Calculated properties

Formula, Space group, Method, ΔEf [eV atom⁻¹], measured
Mg4Sc4ZnNi, Cmmm, DFT (LDA), -0.18, -
ε-tantalum mononitride, P-62m, RPA@r²SCAN, -1.25, TaN (phase not stated): formation enthalpy = -58.2 kcal/mol (298 K)
monoclinic Ta3NbCN3, Pm, PET-OMAD-S (machine-learned potential), -1.13, -
orthorhombic Pt2B, Pnnm, r²SCAN+SOC, -0.24, -
orthorhombic RbAgGaF5, Pmmm, DFT-r2SCAN, -2.51, -
orthorhombic NiPd5GeSi2, Amm2, DFT-HSE06, -0.75, -
hexagonal BaIr3B2, P6/mmm, SG4, -0.39, -
tetragonal Co5Li, P4/mmm, PET-OMat-S (machine-learned potential), 0.10, -